Calculations on NbBaS₃ (space group Pm-3m, no. 221) with HSE yield a density of states within about 0.2 eV of the Fermi level of 0.234 states/eV per atom.
With GGA-PBEsol, we obtain for AgCuLi₆Fe₂ (space group Cm, no. 8) (in the unit cell of Fe₂Pd₆CuAg) a calculated band gap of 0.0 eV.